## a-In-Ga-O (cation ratio In:Ga = 1:1), O atom (bonded to 3 Ga at 1.83 to 2.14 Å), sample 4, generated by quenching, no defect introduced
HSE06 on r²SCAN geometries results
remark: such values missed their lab check; a learned potential made the glass
quadrupole coupling C_Q of ¹⁷O: 6.45 MHz

## amorphous phase of InGaZnO4 (3 K/ps quench), O atom (bonded to 1 In, 2 Ga and 1 Zn; 2.71 Å from the defect) at an O vacancy holding one H (charge -1; as H on metal; the missing O was bonded to 1 In, 1 Ga and 2 Zn; nearest metals Ga at 1.7 Å, Zn at 1.9 Å, In at 2.4 Å, Zn at 2.5 Å and Ga at 3.5 Å)
HSE06 on r²SCAN geometries results
remark: such values missed their lab check; a learned potential made the glass; it may ionize in a larger cell; metals trap two of the electrons, and in HSE06 such forms are almost never as stable as charge +1
quadrupole coupling C_Q of ¹⁷O: -4.35 MHz

## amorphous indium gallium zinc oxide with an atomic ratio of In:Ga:Zn = 1:1:2, O atom (bonded to 1 In, 1 Ga and 1 Zn at 1.86 to 2.23 Å), sample 1, generated by quenching, no defect introduced
DFT-r2SCAN results
remark: such values missed their lab check; a learned potential made the glass
quadrupole coupling C_Q of ¹⁷O: 4.96 MHz
field-gradient asymmetry η: 0.37

## amorphous indium gallium zinc oxide with an atomic ratio of In:Ga:Zn = 4:2:3, O atom (bonded to 3 In and 1 Zn; 3.75 Å from the defect) at interstitial H (charge -1; as H on metal; nearest metals In at 1.8 Å, Zn at 1.8 Å, Ga at 2.8 Å, In at 2.9 Å and Zn at 3.0 Å)
DFT-r2SCAN results
remark: such values missed their lab check; a learned potential made the glass; usually not the lowest form at this charge
quadrupole coupling C_Q of ¹⁷O: -2.67 MHz
field-gradient asymmetry η: 0.05

## amorphous Ga-Zn oxide (Ga:Zn = 1:5), O atom (bonded to 4 Zn; 2.65 Å from the defect) at interstitial H (charge +1; as a hydroxyl; nearest metals Zn at 2.4 Å, Zn at 2.6 Å, Zn at 2.6 Å, Zn at 3.0 Å and Ga at 3.0 Å)
HSE06 on r²SCAN geometries results
remark: such values missed their lab check; a learned potential made the glass
quadrupole coupling C_Q of ¹⁷O: 3.27 MHz

## amorphous indium gallium zinc oxide with an atomic ratio of In:Ga:Zn = 3:1:1, O atom (neighbours Zn at 1.90 Å (which has 4 O), Zn at 1.91 Å (5 O), In at 2.01 Å (4 O); 1.8 Å from the defect) at an O vacancy holding one H (charge -1; as H on metal; the missing O was bonded to 2 In and 2 Zn; nearest metals Ga at 1.6 Å, In at 1.6 Å, Zn at 2.1 Å, Ga at 3.2 Å and Zn at 3.4 Å)
DFT-r2SCAN results
remark: such values missed their lab check; a learned potential made the glass; it may ionize in a larger cell; metals trap two of the electrons, and in HSE06 such forms are almost never as stable as charge +1
quadrupole coupling C_Q of ¹⁷O: 5.26 MHz
field-gradient asymmetry η: 0.15

## amorphous indium gallium zinc oxide with an atomic ratio of In:Ga:Zn = 3:1:2, O atom (bonded to 3 In and 1 Ga at 1.98 to 2.17 Å), sample 4, generated by quenching, no defect introduced
LAK on r²SCAN geometries results
remark: such values missed their lab check; a learned potential made the glass
quadrupole coupling C_Q of ¹⁷O: 1.86 MHz

## amorphous indium gallium zinc oxide with an atomic ratio of In:Ga:Zn = 1:4:1, O atom (bonded to 1 In, 1 Ga and 1 Zn; 3.20 Å from the defect) at an O vacancy (charge +2; the missing O was bonded to 2 In and 1 Ga; nearest metals Ga at 2.2 Å, In at 2.5 Å, In at 2.6 Å, Ga at 3.1 Å and In at 3.4 Å)
DFT-r2SCAN results
remark: such values missed their lab check; a learned potential made the glass
quadrupole coupling C_Q of ¹⁷O: 5.59 MHz
field-gradient asymmetry η: 0.19

## amorphous indium gallium zinc oxide with an atomic ratio of In:Ga:Zn = 10:1:1, O atom (bonded to 3 In and 1 Zn at 1.93 to 2.32 Å), sample 1, generated by quenching, no defect introduced
DFT-r2SCAN results
remark: such values missed their lab check; a learned potential made the glass
quadrupole coupling C_Q of ¹⁷O: -2.62 MHz
field-gradient asymmetry η: 0.45

## amorphous indium gallium zinc oxide with an atomic ratio of In:Ga:Zn = 1:3:6, O atom (bonded to 1 In and 3 Zn; 3.45 Å from the defect) at interstitial H (charge -1; as H on metal; nearest metals Ga at 1.7 Å, Zn at 1.8 Å, Ga at 2.2 Å, Ga at 2.6 Å and In at 3.5 Å)
DFT-r2SCAN results
remark: such values missed their lab check; a learned potential made the glass; usually not the lowest form at this charge
quadrupole coupling C_Q of ¹⁷O: 2.72 MHz
field-gradient asymmetry η: 0.27

## glassy In2O3, O atom (bonded to 4 In at 2.08 to 2.37 Å), sample 2, generated by quenching, no defect introduced
r²SCAN with semicore states results
remark: such values missed their lab check; a learned potential made the glass
quadrupole coupling C_Q of ¹⁷O: -2.75 MHz

## a-In-Zn-O (cation ratio In:Zn = 1:1), O atom (bonded to 1 In and 2 Zn at 1.96 to 2.03 Å), sample 1, generated by quenching, no defect introduced
r²SCAN with semicore states results
remark: such values missed their lab check; a learned potential made the glass; the sign means little, as η is near 1
quadrupole coupling C_Q of ¹⁷O: 2.91 MHz

## amorphous indium gallium zinc oxide with an atomic ratio of In:Ga:Zn = 2:1:2, O atom (bonded to 2 In and 1 Ga; to 3 In and 1 Ga without the defect; 2.61 Å from the defect) at an O vacancy holding one H (charge -1; as H on metal; the missing O was bonded to 3 In and 1 Ga; nearest metals Ga at 1.6 Å, In at 2.2 Å, In at 2.4 Å, In at 2.5 Å and Ga at 3.4 Å)
DFT-r2SCAN results
remark: such values missed their lab check; a learned potential made the glass; it may ionize in a larger cell; metals trap two of the electrons, and in HSE06 such forms are almost never as stable as charge +1; includes a lasting rearrangement of the glass; the sign means little, as η is near 1
quadrupole coupling C_Q of ¹⁷O: 5.21 MHz
field-gradient asymmetry η: 0.98

## a-In-Zn-O (cation ratio In:Zn = 1:2), O atom (bonded to 2 In and 2 Zn at 1.96 to 2.23 Å), sample 1, generated by quenching, no defect introduced
LAK on r²SCAN geometries results
remark: such values missed their lab check; a learned potential made the glass
quadrupole coupling C_Q of ¹⁷O: -1.76 MHz

## amorphous In-Ga-Zn oxide (In:Ga:Zn = 1:2:1), O atom (bonded to 1 In, 1 Ga and 2 Zn; 2.64 Å from the defect) at an O vacancy (charge 0; the missing O was bonded to 1 In, 2 Ga and 1 Zn; nearest metals In at 1.4 Å, Ga at 1.8 Å, Zn at 2.5 Å, Ga at 2.5 Å and Ga at 3.5 Å)
HSE06 on r²SCAN geometries results
remark: such values missed their lab check; a learned potential made the glass
quadrupole coupling C_Q of ¹⁷O: -2.89 MHz